compound & space group & functional & remark & result \\
\hline
Ba3SrTaNbO9 & P3m1 & HSE06 & - & lattice constant a 5.938 Å; lattice constant c 7.673 Å; density 6.503 g/cm³; mean distance to the nearest neighbour 2.161 Å; shortest distance from Ba to its first shell of neighbours 2.826 Å; longest distance from Ba to its first shell of neighbours 2.971 Å \\
CaYCu2Ga4 & Amm2 & MS0 & - & calculated band gap 0.0 eV \\
La$_{2}$NiHfO$_{6}$ & #148 & r²SCAN & not the ground state & volume 13 Å³ per atom \\
MnFe5In4 & P4/mmm & PBEsol+DMFT & - & largest lasting moment of a d shell in the paramagnet 2.570 μB; largest instantaneous moment of a d shell 3.006 μB \\